With HSE06, we obtain for cubic HgNiRhSc in F-43m a ΔHf of -0.53 eV per atom. Calculations on HfZr2N2 in Immm with r2SCAN+rVV10 yield a ΔHf of -1.69 eV per atom. Calculations on rhombohedral PbNa2Se2O8 in R-3m with r2SCAN yield a ΔHf of -1.26 eV per atom. Calculations on trigonal ZnBaO2 in P3121 with r2SCAN+D3(BJ) yield a ΔHf of -2.29 eV per atom. With vdW-DF, we obtain for Ti3In in Pmmn (remark: doubtful: it includes the strain energy of another functional's geometry) a ΔHf of -0.06 eV per atom. With r2SCAN+rVV10, we obtain for rhombohedral InHf2N in R3m a ΔHf of -1.22 eV per atom. Calculations on triclinic Ga2In4As3PSb2 in P1 with r2SCAN+D3(BJ) yield a ΔHf of -0.30 eV per atom. With rVV10, we obtain for TiVTaS6 in P3m1 a ΔHf of -1.18 eV per atom. Calculations on trigonal Zr2HfSe3Te3 in P3m1 with r2SCAN+D3(BJ) yield a ΔHf of -1.30 eV per atom. Calculations on orthorhombic AlInScMg in Pmmm with PET-OMat-S (machine-learned potential) yield a ΔHf of -0.33 eV per atom. With r2SCAN, we obtain for hexagonal GaPtCa in P63/mmc a ΔHf of -0.93 eV per atom. Calculations on orthorhombic Y3MgN in Pmmm with r2SCAN yield a ΔHf of -0.78 eV per atom. With r2SCAN, we obtain for Y2AsO2 in I4/mmm a ΔHf of -2.97 eV per atom. Calculations on rhombohedral PtZnLa2O6 in R-3 with r2SCAN yield a ΔHf of -2.45 eV per atom. Calculations on trigonal MnTiTe4 in P-3m1 with LDA yield a ΔHf of -0.42 eV per atom. With PBEsol, we obtain for trigonal Bi2Li5K in P3m1 a ΔHf of -0.49 eV per atom.